First-principles data

PBEsol predicts that Eu3Bi2 [P-3m1] has a density of states within about 0.2 eV of the Fermi energy of 3.196 states/eV per atom, an electron spin polarization in an energy window around E_F of 99.74 %, a Voigt–Reuss–Hill shear modulus of 14.73 GPa, an isotropic Young's modulus in the Voigt–Reuss–Hill (VRH) scheme of 38.52 GPa, an elastic stiffness constant C11 of 56.28 GPa and an elastic stiffness constant C12 of 30.27 GPa. r2SCAN predicts that Hf3InN4 [Pm-3m] has an E_form of -1.3 eV/atom. TM predicts that yavapaiite-type BaGeP2O8 has a calculated bandgap of 4.6 eV. r2SCAN gives Ba4PI4Br [C2/m] (-0.8% biaxial strain in the (100) plane) a softest optical mode frequency at q = 0 (negative if unstable) of 18.54 1/cm, a mean clamped-ion dielectric constant of 3.814 and a static refractive index n(0) averaged over directions of 1.953. revTPSS gives Ga2AlN2Sb [P3m1] (remark: doubtful: it includes the strain energy of another functional's geometry) an E_form of -0.5 eV/atom. MS-PBEl predicts that BeZn3O4 [I-42m] has a cell volume per atom of 11 Å3/atom. PBEsol predicts that CsTlY2Se4 [P-6m2] has a calculated E_g (direct) of 2.161 eV. r2SCAN gives Ca2ZnO3 [Pnma] (remark: doubtful) a m_h* (harmonic average over directions) of 3.672 m₀.